DFT results

PET-OMAD-S (machine-learned potential) predicts that 2H-copper indium oxide (P63/mmc, no. 194) (+1% uniaxial strain along [0001]) has a lowest optical-branch frequency at the BZ center (negative for an imaginary mode) of 31.83 cm^-1. SevenNet-0 (machine-learned potential) predicts that tetragonal SbVO4 (I-4m2, no. 119) (remark: not the ground state) has a lowest optical-branch frequency at the BZ center (negative for an imaginary mode) of 147.2 cm^-1. PBEsol gives stishovite (silicon dioxide) (P42/mnm, no. 136) (+4.5% uniaxial strain along [110]) a lowest optical-branch frequency at the BZ center (negative for an imaginary mode) of 223.5 cm^-1 and a mean high-frequency relative permittivity of 3.498. Measurements on unstrained SiO2 (amorphous) find an electronic permittivity of 2.25. PET-OMat-S (machine-learned potential) gives Cr3Si-type Nb3Pt (at 4 GPa) a lowest optical-branch frequency at the BZ center (negative for an imaginary mode) of 107.5 cm^-1.